Calculated properties

Compound	Symmetry	Theory	Remark	Magnetic moment [μB/atom]
NdSc4BiSb4	I4/m	r2SCAN meta-GGA	4f moments left out	0.00
Li11Mg6Al15As4Se8S20	P-42m	r2SCAN meta-GGA	-	0.00